## CdZn$_{4}$Te$_{5}$(100) surface (I$\bar{4}$), slab thickness = 14.6 Å
HSE06 results
electron affinity: 3.78 eV

## Fe$_{2}$GeSi (P4/mmm), Sb$_\text{Si}$, substituted fraction x = 1/8
r²SCAN results
substitution energy E$_{sub}$: 3.20 eV

## PtZn$_{5}$Co$_{3}$ (Imm2)
PBEsol results
average distance from Co to its 12 nearest neighbors: 2.591 Å

## Ta$_{2}$Nb$_{2}$TiC$_{5}$ (R3m), Va$_\text{C}^{0}$ (next to 3 Nb and 3 Ti), 40-site supercell
PBEsol results
electronic density of states near the Fermi level (within about 0.4 eV): 0.342 states/eV per atom

## Ta$_{2}$PdSe$_{6}$ (C2/m), Ta$_\text{Pd}^{0}$, 45-site supercell
r2SCAN-L results
electronic density of states near the Fermi level (within about 0.4 eV): 0.250 states/eV per atom

## WAl$_{5}$ (P$\bar{1}$), Va$_\text{Al}^{0}$ (next to 9 Al and 3 W), 36-site supercell
v2-sregTM results
electronic density of states near the Fermi level (within about 0.4 eV): 0.203 states/eV per atom

## InAl$_{3}$As$_{3}$Sb(010) surface (Cm), slab thickness = 4.2 Å
r²SCAN results
electron affinity: 3.61 eV

## Ca$_{5}$Ag$_{4}$Zn(101) surface (P4/mmm), slab thickness = 7.2 Å
r²SCAN results
electron work function: 3.18 eV

## Au$_{2}$CuSn$_{4}$(001) surface (C2/m), slab thickness = 17.6 Å
HSE06 results
electronic density of states near the Fermi level (within about 0.2 eV): 0.332 states/eV per atom

## Cs$_{2}$BaSn$_{2}$S$_{4}$ (C2/m), Va$_\text{S}^{0}$ (6-fold site), 27-site supercell
r²SCAN results
largest displacement magnitude among host-lattice atoms: 0.739 Å

## NiHfAs$_{2}$(100) surface (P4/nmm), slab thickness = 7.6 Å
PBEsol results
electronic density of states near the Fermi level (within about 0.2 eV): 0.746 states/eV per atom

## TaWSSe$_{3}$ (P$\bar{3}$m1), Cu$_\text{i}^{0}$, 36-atom host supercell, chemical potentials taken from the elemental phases
optB88-vdW results
defect formation enthalpy ΔH$_{f}$: 0.86 eV

## In$_{4}$TeS$_{3}$ (Pm), Se$_\text{Te}$, substituted fraction x = 1/4
r²SCAN results
lattice parameter along the a axis: 4.886 Å
length of lattice vector b: 4.064 Å
lattice constant c: 10.85 Å
average distance from the dopant site to its 3 nearest neighbors: 2.663 Å
ΔV/V (per-atom volumes): -1.387 %

## CaY$_{2}$In$_{9}$ (P4/mmm), Va$_\text{In}^{0}$ (site 2 of 4), 24-atom host supercell, chemical potentials taken from the elemental phases
MACE-MPA-0 (machine-learned potential) results
defect formation enthalpy ΔH$_{f}$: 1.11 eV

## Lu$_{2}$MoWN$_{6}$ (R3)
r²SCAN results
m$_{e}$*: 0.59 m0

## MgCd4Se5 (I-4), (100) surface, 19.1 Å film
HSE06 results
calculated E$_{gap}$: 1.37 eV

## UBN(100) surface (Cmcm), slab thickness = 7.1 Å
HSE06 results
calculated E$_{gap}$: 0.00 eV

## LaZr$_{2}$Sn(001) surface (Cmcm), slab thickness = 6.6 Å
AM05 results
calculated E$_{gap}$: 0.00 eV

## Mg$_{4}$IrCu(110) surface (P4/mmm), slab thickness = 9.1 Å
HSE03 results
calculated E$_{gap}$: 0.00 eV

## IrSF (P3m1)
SevenNet-l3i5+D3(BJ) (machine-learned potential) results
shear modulus (VRH average): 14.11 GPa
polycrystalline Young's modulus (Hill): 38.88 GPa
elastic modulus C$_{11}$: 131.2 GPa
elastic modulus C$_{12}$: 90.42 GPa
elastic modulus C$_{13}$: 24.94 GPa
elastic modulus C$_{33}$: 44.63 GPa

## Co4PdAl5 (P4/mmm), (101) surface, 11.0 Å film
PBEsol results
net spin moment: 0.16 μB per atom

## LaRhNiSnSb (P4/nmm)
SevenNet-l3i5 (machine-learned potential) results
volume: 21.0 A^3/atom

## Ga$_{12}$Al$_{6}$O$_{2}$N$_{13}$As$_{3}$ (P31m), middle impurity pair
PBEsol results
electronic density of states near the Fermi level (within about 0.4 eV): 0.116 states/eV per atom

## FePd$_{2}$Ni$_{7}$ (P2/m), In$_\text{Pd}$, substituted fraction x = 1/6
PBEsol results
substitution energy E$_{sub}$: -0.51 eV

## Ba$_{3}$Nb$_{2}$TiO$_{9}$ (P$\bar{3}$m1), Ti$_\text{Nb}^{0}$, 30-atom host supercell, chemical potentials taken from the elemental phases
r²SCAN results
defect formation enthalpy ΔH$_{f}$: -1.50 eV

## La4Zn4SiGe3 (Imm2)
r²SCAN results
polycrystalline transverse sound velocity: 3.046 km/s
Debye temperature from elastic constants: 352.1 K

## CaCu$_{2}$Al$_{2}$(100) surface (I4/mmm), slab thickness = 6.2 Å
r²SCAN results
mean nearest-neighbor separation: 2.543 Å
slab thickness d between the centres of the outermost atoms: 4.242 Å
shortest nearest-neighbor distance: 2.327 Å

## Ta$_{3}$W$_{3}$C$_{2}$N$_{4}$ (P3m1), P$_\text{N}$ (site 3 of 4), substituted fraction x = 1/16
r²SCAN results
lattice parameter along the a axis: 2.940 Å
lattice constant c: 17.25 Å
average distance from the dopant site to its 6 nearest neighbors: 2.318 Å
ΔV/V (per-atom volumes): 1.926 %

## Zr2Mo3Si4 (P21/c), (010) surface, 6.7 Å film
r²SCAN results
electron work function: 3.65 eV

## Sn2TiO4 (P42/mbc), Ta substituting for Ti, 1 in 4
r²SCAN results
lattice parameter along the a axis: 8.594 Å
lattice constant c: 5.952 Å
average distance from the dopant site to its 6 nearest neighbors: 2.004 Å
ΔV/V (per-atom volumes): 1.909 %

## HfAuCuZn (F-43m)
PBEsol results
bulk elastic modulus: 153 GPa

## Zn8S2TeSe5 (Pm)
GW (G0W0 from PBE) results
strong optical absorption onset E$_{onset}$ at 10 μm⁻¹: 3.651 eV
reflectance at 589 nm: 21.54 %
n(589 nm): 2.732
optical extinction coefficient at a wavelength of 589 nm: 0.015
n(193 nm): 3.311
optical extinction coefficient at a wavelength of 193 nm: 2.365